Q: What does detailed balance with unit sticking on RPBE//rev-vdW-DF2 give for CH2CHNH2 adspecies on the Al termination of NiAl(100) (remark: the same calculation in rev-vdW-DF2 missed its lab check on binding energies)?
A: The log10(kd/s⁻¹) for desorption at 200 °C is 0.6, the log10(kd/s⁻¹) for desorption at 300 °C is 3.7 and the log10(kd/s⁻¹) for desorption at 400 °C is 5.9.